Simulation summary

When cubic Sr3LaAu4 (space group #229) is calculated with r2SCAN meta-GGA, the density is 9.11 g/cm³, the energy above competing phases is 60 meV/atom, the cohesive energy is 3.65 eV/atom and the states at Fermi level is 0.71 per eV per atom.

We ran r2SCAN meta-GGA on cubic Fe3Pt (space group #225) and found that its density is 11.59 g/cm³, its energy above competing phases is 26 meV/atom, its cohesive energy is 5.10 eV/atom and its states at Fermi level is 0.58 per eV per atom.

When Ruddlesden–Popper Sr3V2O7 (space group #139) is calculated with r2SCAN+U, the density is 5.24 g/cm³ and the energy above competing phases is 9 meV/atom.

When monoclinic MnRu3Si8 (space group #12) is calculated with r2SCAN meta-GGA, the density is 5.89 g/cm³, the energy above competing phases is 7 meV/atom and the cohesive energy is 5.43 eV/atom.

When rhombohedral TiNb3O6 (space group #148) is calculated with r2SCAN meta-GGA, the density is 5.37 g/cm³, the energy above competing phases is -53 meV/atom and the cohesive energy is 6.87 eV/atom.

When cubic ZrIr2 (space group #227) is calculated with r2SCAN meta-GGA, the density is 15.69 g/cm³, the energy above competing phases is 117 meV/atom, the cohesive energy is 7.39 eV/atom and the states at Fermi level is 0.88 per eV per atom.

We ran r2SCAN meta-GGA on Heusler Co2NbAl (space group #225) and found that its density is 7.55 g/cm³, its energy above competing phases is -123 meV/atom, its cohesive energy is 5.33 eV/atom and its states at Fermi level is 0.20 per eV per atom.

We ran r2SCAN meta-GGA on trigonal Ti2In2N (space group #164) and found that its density is 6.89 g/cm³, its energy above competing phases is 123 meV/atom, its cohesive energy is 4.64 eV/atom and its states at Fermi level is 0.84 per eV per atom.

We ran r2SCAN meta-GGA on cubic ordered In0.25Al0.75As (space group #215) and found that its density is 4.26 g/cm³, its energy above competing phases is 11 meV/atom and its cohesive energy is 3.64 eV/atom.

When orthorhombic Rb2P2S6 (space group #71) is calculated with r2SCAN meta-GGA, the density is 2.49 g/cm³, the energy above competing phases is -59 meV/atom and the cohesive energy is 3.42 eV/atom.

When triclinic Fe13Ti7O30 (space group #1) is calculated with r2SCAN meta-GGA, the density is 5.01 g/cm³, the energy above competing phases is 35 meV/atom and the cohesive energy is 5.85 eV/atom.

When YVO4 (space group I41/amd) is calculated with r2SCAN meta-GGA, the density is 4.24 g/cm³, the energy above competing phases is -200 meV/atom and the cohesive energy is 6.65 eV/atom. In experiments on it, the density is 4.22 g/cm³ (298 K).

When cubic ZnMnFe4O8 (space group #216) is calculated with r2SCAN+U, the density is 5.12 g/cm³ and the energy above competing phases is 0 meV/atom. Experimentally, Mn0.5Zn0.5Fe2O4 (alloy, spinel, Fd-3m) has a density of 5240.5 kg/m³ (powder, nanostructure, X-ray density, nanocrystalline, nominal composition, secondary Fe2O3 phase present, X-ray diffraction).

When cubic NiRhAl2 (space group #225) is calculated with r2SCAN meta-GGA, the density is 7.10 g/cm³, the energy above competing phases is 59 meV/atom, the cohesive energy is 5.18 eV/atom and the states at Fermi level is 0.60 per eV per atom.

We ran r2SCAN meta-GGA on triclinic InSbO4·H2O (space group #2) and found that its density is 4.78 g/cm³, its energy above competing phases is 164 meV/atom and its cohesive energy is 3.95 eV/atom.

When hexagonal TaNb2B6 (space group #191) is calculated with r2SCAN meta-GGA, the density is 8.66 g/cm³, the energy above competing phases is 24 meV/atom, the cohesive energy is 7.17 eV/atom and the states at Fermi level is 0.32 per eV per atom.

When monoclinic Ti2V3C4 (space group #12) is calculated with r2SCAN meta-GGA, the density is 5.33 g/cm³, the energy above competing phases is 43 meV/atom, the cohesive energy is 6.73 eV/atom and the states at Fermi level is 0.42 per eV per atom.

When LiSrN (space group P42/mmc) is calculated with r2SCAN meta-GGA, the density is 3.34 g/cm³, the energy above competing phases is -15 meV/atom and the cohesive energy is 3.33 eV/atom.

When Pd3Si (space group Pnma) is calculated with r2SCAN meta-GGA, the density is 9.94 g/cm³, the energy above competing phases is -52 meV/atom, the cohesive energy is 4.85 eV/atom and the states at Fermi level is 0.20 per eV per atom. As measured, it has a density of 10.118 g/cm³ (X-ray).

We ran r2SCAN+U on monoclinic NdFeGe2O7 (space group #14) and found that its density is 5.47 g/cm³ and its energy above competing phases is -2 meV/atom.

We ran r2SCAN meta-GGA on orthorhombic Zr3SiO (space group #63) and found that its density is 6.40 g/cm³, its energy above competing phases is 18 meV/atom, its cohesive energy is 6.56 eV/atom and its states at Fermi level is 0.32 per eV per atom.

When Cs2B6H6 (space group Fm-3m) is calculated with r2SCAN meta-GGA, the density is 2.55 g/cm³, the energy above competing phases is 28 meV/atom and the cohesive energy is 4.12 eV/atom.

When rhombohedral Rh2Te3 (space group #167) is calculated with r2SCAN meta-GGA, the density is 8.44 g/cm³, the energy above competing phases is 9 meV/atom, the cohesive energy is 3.96 eV/atom and the states at Fermi level is 0.30 per eV per atom.

We ran r2SCAN meta-GGA on hexagonal LiFe6Ge6 (space group #191) and found that its density is 7.31 g/cm³, its energy above competing phases is 3 meV/atom, its cohesive energy is 4.16 eV/atom and its states at Fermi level is 0.41 per eV per atom. As measured, LiFe6Ge6 (hexagonal, P6/mmm) has a density of 7.21 g/cm³ (directly measured, not X-ray density).

When orthorhombic PbS (space group #63) is calculated with r2SCAN+rVV10, the density is 7.68 g/cm³, the energy above competing phases is 21 meV/atom and the cohesive energy is 3.72 eV/atom. Measurements on PbS (Fm-3m) find a cohesive energy of 137 kcal/mol, or 2.97 eV per atom. Measurements on PbS (cubic, Fm-3m) find a density of 7.5 g/cm³.

When cubic PdSn (space group #221) is calculated with r2SCAN meta-GGA, the density is 10.05 g/cm³, the energy above competing phases is 212 meV/atom, the cohesive energy is 3.95 eV/atom and the states at Fermi level is 0.42 per eV per atom.

When cubic FeBe3 (space group #221) is calculated with r2SCAN meta-GGA, the density is 4.03 g/cm³, the energy above competing phases is 12 meV/atom, the cohesive energy is 4.18 eV/atom and the states at Fermi level is 0.19 per eV per atom.

When beta-Na2CuP2O7 is calculated with r2SCAN+U, the density is 3.09 g/cm³ and the energy above competing phases is -13 meV/atom.

When orthorhombic NiVO4 (space group #63) is calculated with r2SCAN meta-GGA, the density is 4.38 g/cm³.

We ran r2SCAN meta-GGA on CaV2O6 (space group C2/m) and found that its density is 3.10 g/cm³, its energy above competing phases is -11 meV/atom and its cohesive energy is 5.98 eV/atom.

We ran r2SCAN meta-GGA on monoclinic ThNi2In2 (space group #12) and found that its density is 9.73 g/cm³, its energy above competing phases is -24 meV/atom, its cohesive energy is 4.44 eV/atom and its states at Fermi level is 0.50 per eV per atom.

We ran r2SCAN meta-GGA on GdFe4B (space group P6/mmm) and found that its density is 8.18 g/cm³, its energy above competing phases is -7 meV/atom, its cohesive energy is 4.97 eV/atom and its states at Fermi level is 0.39 per eV per atom.